{"compound": "clean (111) surface of rhodium", "system": "Cl atom (bonded to W, and to 2 Rh of the surface; Cl-W 2.59 Å, Cl-surface Rh 2.49 to 2.52 Å) of intact adsorbed WOCl4, surface coverage 1.01 nm⁻²", "method": "r2SCAN ΔSCF on r2SCAN+rVV10 geometries", "remark": "its lab check passed, but had no case like this; partly dissociated, with a bond stretched by over 18%; at best metastable, as a reacted form is lower", "BE(Cl 2p3/2) relative to the Fermi edge with single-line experimental calibration [eV]": 198.74}
{"compound": "Ir(111), with a quarter layer of O in fcc hollows (2×2)", "system": "Cl atom (in Cl4Nb; bonded to Nb, and to Ir of the surface; Cl-Nb 2.52 Å, Cl-surface Ir 2.42 Å; one of 2 alike) of reacted NbCl5 (split into Cl4Nb (on Ir and O) and Cl (on Ir)), coverage 0.98 per nm²", "method": "RPBE ΔSCF on r2SCAN+rVV10 geometries", "remark": "its lab check passed, but had no case like this; other products may be lower", "BE(Cl 2p3/2) relative to the Fermi edge with single-line experimental calibration [eV]": 198.16}
{"compound": "a-HfO₂ with OH coverage of 6.7 nm⁻²", "system": "Cl atom (bonded to Al, and to Hf of the surface) of intact adsorbed AlMeCl2, surface coverage 0.84 nm⁻²", "method": "PBEsol ΔSCF on r2SCAN+rVV10 geometries", "remark": "its lab check passed, but had no case like this; one small patch, and a learned potential made the glass; partly dissociated, with a bond stretched by over 18%", "Cl 2p3/2 BE (vs. E_vac of the adsorbate-free surface, one-point calibration to experiment) [eV]": 202.54}
{"compound": "clean (100) surface of germanium with p(2×2) ordering of buckled dimers", "system": "Cl atom (in Cl5Si2; bonded to Si; Cl-Si 2.08 Å) of reacted Si2Cl6 (split into Cl5Si2 (on Ge) and Cl (on Ge)), surface coverage 0.78 nm⁻²", "method": "r2SCAN ΔSCF on r2SCAN+rVV10 geometries", "remark": "its lab check passed, but had no case like this; other products may be lower", "Cl 2p3/2 BE (vs. E_vac of the adsorbate-free surface, one-point calibration to experiment) [eV]": 204.91}
{"compound": "bare diamond(100), with symmetric dimers (2×1)", "system": "Cl atom (bonded to C of the surface) of reacted BCl3 (split into BCl2 (on C) and Cl (on C)), coverage 0.99 per nm²", "method": "PBEsol ΔSCF on r2SCAN+rVV10 geometries", "remark": "its lab check passed, but had no case like this; other products may be lower", "Cl 2p3/2 BE (vs. E_vac of the adsorbate-free surface, one-point calibration to experiment) [eV]": 205.15}
{"compound": "silicon (100) surface (2×1) whose dimers each carry one hydrogen atom and one OH group, with all the groups on the same side of the row", "system": "Cl atom (in Cl3Sn; bonded to Sn; accepting an H bond from O; one of 3 alike) of reacted SnCl4 (split into Cl3Sn (on Si) and Cl (on Si)), surface coverage 0.85 nm⁻²", "method": "HSE06 ΔSCF on r2SCAN+rVV10 geometries", "remark": "its lab check passed, but had no case like this; the surface is metastable, as it has a lower form; other products may be lower", "Cl 2p3/2 BE (vs. E_vac of the adsorbate-free surface, one-point calibration to experiment) [eV]": 203.40}
{"compound": "bare Cu(111)", "system": "Cl atom (bonded to 2 Al) of intact adsorbed Al2Cl6, coverage 1.14 per nm²", "method": "RPBE ΔSCF on r2SCAN+rVV10 geometries", "remark": "its lab check passed, but had no case like this; partly dissociated, with a bond stretched by over 18%; at best metastable, as a reacted form is lower", "BE(Cl 2p3/2) relative to the Fermi edge with single-line experimental calibration [eV]": 200.03}
{"compound": "clean (0001) face of Al₂O₃ in the alpha phase", "system": "Cl atom (bonded to Sn, and to Al of the surface) of intact adsorbed SnCl4, surface coverage 0.73 nm⁻²", "method": "PBEsol ΔSCF on r2SCAN+rVV10 geometries", "remark": "its lab check passed, but had no case like this; partly dissociated, with a bond stretched by over 18%; at best metastable, as a reacted form is lower", "Cl 2p3/2 BE (vs. E_vac of the adsorbate-free surface, one-point calibration to experiment) [eV]": 204.28}